rutile-structured TiO₂ with Ti-site Zr substitution (1 in 8 f.u.), (001)-oriented single-domain C2/m film, biaxial misfit strain u_m = 0%, parent rutile axes ordered a ≤ b, 0 K, fixed-strain boundary conditions by PBEsol (remark: the same calculation in r2SCAN+rVV10 missed its lab check; undoped rutile TiO2 comes out much too soft) → out-of-plane dielectric constant between fields of ±1 MV/cm 250, field-induced polarization perpendicular to the film at 1 MV/cm 22.05 μC/cm², energy stored per unit volume at a through-thickness field of 1 MV/cm 9.95 J/cm³
amorphous In-Ga-Zn oxide (In:Ga:Zn = 4:2:3), Zn atom (bonded to 4 O; 2.60 Å from the defect) at interstitial H (charge -1; as a hydroxyl; nearest metals Zn at 2.3 Å, Ga at 2.3 Å, Zn at 2.6 Å, Zn at 2.7 Å and In at 2.7 Å) by HSE06 on r²SCAN geometries (remark: such values missed their lab check; a learned potential made the glass; metals trap two of the electrons, and in HSE06 such forms are almost never as stable as charge +1) → ⁶⁷Zn NQCC (C_Q) -26.8 MHz
a single N adatom on bare β-Mo2N(001) by rev-vdW-DF2 (remark: not checked against measurements) → adsorption energy referenced to the isolated gas-phase atom (negative if bound) -6.310 eV
dimerized Si(100)-(2×1) with one terminal Si-Cl bond per dimer atom, etch step (*Si)2(*SiCl)SiCl + H2O(g) → (*Si)2(*SiCl)Si(OH) + HCl(g) (H2O replacing Cl), A_cell = 1.18 nm² by transition-state theory on HSE06-D3(BJ)//r²SCAN+rVV10 with a ωB97M-V cluster correction (remark: r2SCAN+rVV10 missed its lab check on barriers) → log10 of the elementary-step rate per free surface site in s⁻¹ from the gas at p = 1 Torr and T = 25 °C -7.2, log10 of the elementary-step rate per free surface site in s⁻¹ from the gas at p = 1 Torr and T = 250 °C -3.4, log10 of the elementary-step rate per free surface site in s⁻¹ from the gas at p = 1 Torr and T = 600 °C -1.2, log₁₀[k(25 °C)/s⁻¹] for reaction from the adsorbed complex -1.7, log₁₀[k(250 °C)/s⁻¹] for reaction from the adsorbed complex 4.1, log₁₀[k(600 °C)/s⁻¹] for reaction from the adsorbed complex 7.1
gas-phase reaction SiH(CH3)3 → Si(CH3)2 + CH4 by transition-state theory on ωB97M(2)//PBE0-D3(BJ) with Lindemann falloff (remark: the same calculation in ωB97M-V missed its lab check on main-group rates) → log10 of the rate coefficient in s⁻¹ at 300 °C with N₂ as bath gas at 100 Pa -15.8
cyclo[CH(SiCl₃)CHCHCHCH] adsorbate on the Ru/Si-terminated (110) facet of RuSi (CsCl type) by detailed balance with unit sticking on r²SCAN+rVV10//rev-vdW-DF2 (remark: the same calculation in rev-vdW-DF2 missed its lab check on binding energies) → log10 of the desorption rate constant in s⁻¹ at 200 °C 3.3, log10 of the desorption rate constant in s⁻¹ at 300 °C 6.0, log10 of the desorption rate constant in s⁻¹ at 400 °C 7.9
reaction Ti(CH3)2(Cp)* → Ti(CH3)2* + (Cp)* on Al-terminated Al3Ti(110) by optB88-vdW//rev-vdW-DF2 (remark: the same calculation in rev-vdW-DF2 missed its lab check; only an estimate, as no saddle converged) → barrier height from the adsorbed reactant to the transition state 1.21 eV
1/2 Mo₂O₂Cl₈(s) → MoCl₄O(g), molecular solid crystallizing in P-1, primitive cell containing 1 formula unit by rev-vdW-DF2 (remark: this method missed its lab check on differences between like compounds; probably too high, as the crystal has no thermal expansion or disorder) → molar sublimation entropy Δ_subS_m(298 K, 1 bar) 186 J/(mol K)
atomic chlorine on the silicon-terminated (112) face of tetragonal MoSi₂ precovered with nitrogen at 9.7 atoms/nm², slab cell with a surface area of 1.24 nm² by optB88-vdW//rev-vdW-DF2 (remark: the same calculation in rev-vdW-DF2 missed its lab check on clean surfaces; the surface itself rearranges; the layer has a lower arrangement that the search missed; may include a further rebuilding of the surface) → E_ads (negative if bound) -4.21 eV, change in E_ads with respect to the pristine surface (positive = less strongly bound) -0.44 eV
ceria (CeO2) (space group Fm-3m), interstitial Na, in the growth that favours it most, with chemical potentials relative to the elements of -0.8 eV for Na by r²SCAN with HSE06 band edges (remark: a lower state may be missing; not checked against measurements) → formation energy (charge +1, Fermi level at VBM) -1.42 eV, defect formation energy with E_F halfway between the VBM and CBM 0.39 eV
Ge–H bond oxidation in Ge(GeH₃)F₂-H (Ge cluster model) by aqueous HO₂⁻, 3 additional explicit water molecules, 1 M etchant, stepwise oxidation by r²SCAN-D4/SMD//B3LYP-D4 (remark: this method missed its lab check; the change with temperature is unreliable; ωB97M-V's barriers for Ge and SiGe are far above those from measured etch rates) → log₁₀(k_TST/s⁻¹) per bond (80 °C, [etchant] = 1 M) 2.1
H interstitial in amorphous In-Ga-Zn-O (In:Ga:Zn = 4:1:1), 174-atom model no. 5 by HSE06 (relaxed in HSE06) (remark: a learned potential made the glass; the activation energy is too high, to judge by measurements) → percolation barrier for migration, referenced to the deepest site, charge +1 1.25 eV
vacuum-separated Hf₀.₅Zr₀.₅O₂ (010) slab containing 6 cation planes and constructed from the non-centrosymmetric orthorhombic structure (space group Pca2_1), polar axis: c, cation order: alternating Hf/Zr planes, biaxial strain: -1.5%, adsorbates: none by r²SCAN+rVV10 (remark: not checked against measurements) → cation interlayer distance d_1,2, counted from the surface and averaged over the two sides of the slab 2.309 Å, cation interlayer distance d_2,3, counted from the surface and averaged over the two sides of the slab 2.726 Å, cation interlayer distance d_3,4, counted from the surface and averaged over the two sides of the slab 2.361 Å
gaseous AlH(CH3O)(CH3) by ωB97X-D3(BJ) → electric dipole magnitude 0.31 D
TiCl₄ on NH₂/H-terminated GaN(10-10), one NH₂ per top Ga and one H per top N, molecular adsorbate, areal density 1.01 nm⁻² by RPBE-D3//r²SCAN+rVV10 (remark: not checked against measurements) → adsorption energy E_ads (negative = exothermic) -1.79 eV
one gallium atom incorporated on the ruthenium sublattice of RuAl at 2.1 Å below the Al/Ru-terminated (110) face by rev-vdW-DF2 (remark: this method missed its lab check on pure metals) → substitutional impurity formation energy (μ_Ga set by gaseous GaH₃ minus 3/2 H₂, μ_Ru by bulk solid Ru) -1.40 eV, seg. energy (ref. like site at depth 4.2 Å, negative favors this site) -0.49 eV